DFT results

## GdCuO3 (Pbcm)
DFT-HSE06 results
calculated direct band gap: 2.75 eV
calculated band gap with SOC: 2.43 eV

## CaC7 (Cmmm)
DFT-PBEsol results
magnetic moment: 0.00 Bohr magnetons per atom